intact Si-N bond near the interface of nitrogen-treated SiO2 on Si(001), 1.5 Å into the amorphous SiO2 from interface 1, total charge 0, reaction: Si-N + NH3 → Si-NH2 + H-N; HSE06 + transition-state theory with a kT/h prefactor (remark: one path at one site in one model; not checked against measurements); base-10 logarithm of the zero-point-corrected forward rate in s⁻¹ at 125 °C: 3.1; base-10 logarithm of the zero-point-corrected forward rate in s⁻¹ at 400 °C: 7.4; log10(k_reverse [s⁻¹]) at 125 °C, incl. ZPE: 8.0; log10(k_reverse [s⁻¹]) at 400 °C, incl. ZPE: 10.2